Computed values

Q: What does PET-OMat-S+D3(BJ) (machine-learned potential) give for Mg2ZnO3 in I4/mmm (+1.6% uniaxial strain along [001])?
A: The atomic volume is 9.6 Å^3/atom.

Task: estimate the r2SCAN result for monoclinic Pb2Mg2Se3Te in Cm, #8.
Answer: m_e* 0.30 m_e

Task: estimate the AM05 result for trigonal Pd2Pt3 in P-3m1, #164 (fixed Pt3Au2 cell).
Answer: density of electronic states g(E) within roughly 0.2 eV on either side of the Fermi level 2.017 states/eV per atom

Task: estimate the SevenNet-0 (machine-learned potential) result for hexagonal InZr4C2Se in P-6m2, #187.
Answer: formation energy from the elements -0.97 eV per atom

Task: estimate the PET-OMat-S (machine-learned potential) result for tetragonal Bi2Te3 (bismuth(III) telluride) in I41md, #109 (remark: without LO-TO splitting).
Answer: highest phonon wavenumber at q = 0 (without LO–TO splitting) 131 1/cm
As measured, Bi2Te3 (R-3m) has a highest zone-centre phonon of 134 cm⁻¹ (single crystal, 298 K, A1g Raman mode, bulk, Raman spectroscopy).

Q: What does HSE06 give for tetragonal SnScBa in P4/nmm, #129?
A: The formation energy from the elements is -0.65 eV per atom.

Task: estimate the PBEsol result for MgO (magnesia) (uniaxial strain ∥ [111]: +2.25%).
Answer: energy relative to the unstrained structure 4.823 meV atom⁻¹ and uniaxial stress σ (positive in tension) 7.412 GPa

Task: estimate the r2SCAN result for InGaAsP in P-4m2 (+0.75% uniaxial strain along [001]) (remark: without LO-TO splitting).
Answer: highest phonon wavenumber at q = 0 (without LO–TO splitting) 347 1/cm

Q: What does r2SCAN give for LaAlIn2O6 in R-3 (remark: without LO-TO splitting)?
A: The highest phonon wavenumber at q = 0 (without LO–TO splitting) is 609 1/cm.

Q: What does HSE06 give for triclinic GaRbBr2Cl in P-1, #2 (remark: doubtful: it includes the strain energy of another functional's geometry)?
A: The mixing enthalpy with respect to C2/m RbGaCl3 and C2/m RbGaBr3 is -0.772 meV atom⁻¹.

Task: estimate the LDA result for Fr2K2OI2 in I4/mmm (remark: doubtful).
Answer: ⟨ε_∞⟩ 3.350 and long-wavelength index of refraction (isotropic average) 1.830

Q: What does r2SCAN-L give for trigonal Ta3NaAg2O9 in P-3m1, #164?
A: The hole effective mass m_h* harmonically averaged over directions is 1.830 m_e.

Q: What does r2SCAN give for CsHgBrICl in P21/m?
A: The ⟨ε_∞⟩ is 3.198 and the long-wavelength index of refraction (isotropic average) is 1.788.

Q: What does HSE06+D3(BJ) give for Ca4O4BrCl3 in Cm?
A: The atomic volume is 19.3 Å^3/atom.

Task: estimate the r2SCAN result for rhombohedral Al4P3As in R3m, #160 (under 2 GPa pressure).
Answer: lowest optical-branch frequency at the BZ center (negative for an imaginary mode) 73.65 1/cm, mean phonon thermal conductivity κ_ph at a temperature of 300 K 59.24 W/mK, κ_L (⊥ c, 300 K) 70.75 W/mK and isotropic average of the lattice thermal conductivity tensor at 300 K in the absence of isotopic disorder 59.24 W/mK

Task: estimate the PET-OMat-S (machine-learned potential) result for tetragonal SnMoHf in I4mm, #107.
Answer: lowest optical-branch frequency at the BZ center (negative for an imaginary mode) 143.3 1/cm